Calculated properties

Q: What does GFN1-xTB (tight binding) give for Cu4Cl2IBr in No. 82?
A: The elastic modulus C13 is 50.24 GPa, the elastic modulus C33 is 67.68 GPa, the elastic modulus C44 is 20.57 GPa, the Poisson's ratio (Voigt–Reuss–Hill average) is 0.384, the isotropic aggregate V_P is 3.976 km s⁻¹ and the v_t (polycrystal) is 1.724 km s⁻¹.